HfTi$_7$C$_4$N$_4$ [R3m, no. 160]
functional: revTPSS
near-Fermi-level density of states (DOS, window half-width ≈ 0.4 eV): 0.291 states/eV per atom

Nb$_2$Ge [I4/mcm, no. 140], substitutional Ti impurity at the Nb site, 1-in-16 replacement
functional: r2SCAN+SOC
near-Fermi-level density of states (DOS, window half-width ≈ 0.4 eV): 0.670 states/eV per atom

Ba4AuGa [P4/mmm]
functional: HSE06
near-Fermi-level density of states (DOS, window half-width ≈ 0.4 eV): 0.857 states/eV per atom

4Hb-tantalum diselenide [P6$_3$/mmc, no. 194]
functional: rVV10
near-Fermi-level density of states (DOS, window half-width ≈ 0.4 eV): 0.573 states/eV per atom